H-capped Ge(100)-(2×1) dimer surface, one H per dimer atom, after Cl substitution of 0.8 H per square nanometre, surface unit cell of 1.28 nm² by r2SCAN+rVV10 (remark: this method missed its lab check on level shifts) -> E_vac(modified) − E_vac(unmodified), each relative to the potential deep in the slab 0.31 eV
a single Mn adatom on TiN(111), with a full layer of NH in the places of the next N by r2SCAN+rVV10 (remark: functionals disagree on its spin; an idealized termination) -> adatom–N bond length (shortest) at the most stable site 2.10 Å, vertical distance above the outermost atom of the clean surface, at the minimum-energy site 0.29 Å, Bader charge in the most favourable adsorption site 0.77 e, adatom local spin magnetic moment, magnitude, by Hirshfeld analysis at the energetically most favorable site 5.07 μ_B
unmodified iridium (111), ordered monolayer of the carboxylic acid C5H10O2 (R-COOH → RCOO* + ½ H2, R = butyl) by r2SCAN+rVV10 on rev-vdW-DF2 geometries (remark: not checked against measurements; a thicker slab probably binds a little more strongly; a small difference, which magnifies errors) -> energy change per molecule added on taking the packing density from 3.93 to 4.49 per nm² (negative if energy is released) -1.3 eV, energy change per molecule added on taking the packing density from 4.49 to 5.24 per nm² (negative if energy is released) -1.1 eV
a free-standing (-111) film of 6 cation layers cut from monoclinic (P21/c) Hf0.5Zr0.5O2, Hf and Zr in alternate planes, with 2 H2O taken up on each face, doped with 1 Ti for Hf per 44 Å² cell, dopants in the middle layers by r2SCAN on r2SCAN+rVV10 geometries (remark: not checked against measurements) -> energy of solution of rutile TiO2 with formation of monoclinic HfO2 0.346 eV per Ti